Simulation summary

| Formula | Space group | Case | Theory | Remark | Result |
|---|---|---|---|---|---|
| Zr3Mg | Pmmm | on the lattice of Zr3Zn | r²SCAN | without LO-TO splitting | maximum zone-center phonon frequency (no LO-TO splitting) 296 1/cm |
| In4Al2PAs5 | P3m1 | - | DFT-LDA | - | enthalpy of formation -0.3 eV/atom |
| Zn2SSe | I-42d | - | Stillinger-Weber (force field) | - | V/N 21 Å³/atom |
| trigonal Sn₂TiS₃Se₃ | P3m1 | - | rVV10 | - | V/N 24 Å³/atom |